Computed values

At the r²SCAN + T-matrix and Boltzmann transport level, a vacancy on N's site in β-Si₃N₄ (6h N site, charge +1, no free-carrier scattering, 1e20 defects/cm³, averaged over directions) (remark: this method missed its lab check on dopants that give free carriers; the defect's scattering is probably a little low; this method makes the pure crystal's conductivity far too high; a lower structure may have been missed; this charge state may not be the stable one) shows an added thermal resistivity at 300 K of 6.4 m K/kW.